{"compound": "SnCdKRb", "space_group": "#59", "method": "r²SCAN", "formation energy [eV atom⁻¹]": -0.28}
{"compound": "TiCrN2", "space_group": "#141", "method": "r²SCAN", "formation energy [eV atom⁻¹]": -1.37}
{"compound": "ordered Hg0.5Zn0.5Te", "space_group": "#115", "method": "r²SCAN", "volumetric mass density [g/cc]": 6.80, "ΔE vs. competing phases [meV per atom]": 13, "E_coh [eV atom⁻¹]": 1.99}
{"compound": "YGeSbTe4", "space_group": "#8", "method": "r2SCAN's bands fitted to HSE06's (with spin-orbit coupling)", "HSE06+SOC band gap of the bands used [eV]": 0.77}
{"compound": "Sn2InCl5", "space_group": "#140", "method": "HSE06", "calculated band gap [eV]": 3.49}
{"compound": "FeCaH3 (1 1 0) surface", "space_group": "#221", "method": "r²SCAN", "surface formation energy [J m⁻²]": 1.24}
{"compound": "beta-B2O3", "space_group": "Cmc21", "system": "carriers: electrons", "method": "PBEsol, with the gap widened to HSE06's", "electronic part of the relative permittivity after widening the bandgap to that of HSE06": 2.8, "static dielectric constant ε0 with a scissor correction to the HSE06 gap": 6.0}
{"compound": "CuHgInTe3", "space_group": "C2221", "method": "HSE06", "calculated band gap [eV]": 0.65}
{"compound": "Co4Mn5VTi2Ge4", "space_group": "#111", "method": "r²SCAN", "formation energy [eV atom⁻¹]": -0.23}
{"compound": "ZnNa6O4 (10-10) surface", "space_group": "#186", "method": "r²SCAN", "surface formation energy [J m⁻²]": 0.54}
{"compound": "CoZn7Te8", "space_group": "#115", "method": "r2SCAN+rVV10", "formation energy [eV atom⁻¹]": -0.46}
{"compound": "NaAs", "space_group": "#71", "method": "r2SCAN, from the optical spectrum", "plasma frequency of the Drude term [eV]": 5.28}
{"compound": "ScCoTe", "space_group": "#216", "method": "Meep, on r2SCAN with the gap of HSE06", "wire-grid polarizer extinction ratio at 365 nm [dB]": 53.2, "wire-grid transmittance T at λ = 365 nm [%]": 58}
{"compound": "SnAgSbSe3", "space_group": "#156", "method": "HSE06", "calculated band gap [eV]": 0.20}
{"compound": "SnPt2O6", "space_group": "#6", "system": "temperature: 300", "method": "HSE06", "lattice part of the thermal conductivity parallel to c at 300 K (Boltzmann transport theory, HSE06 hybrid DFT) [W/(m·K)]": 8.00}
{"compound": "CaCs2H4", "space_group": "#139", "method": "HSE06", "calculated smallest direct gap [eV]": 4.09}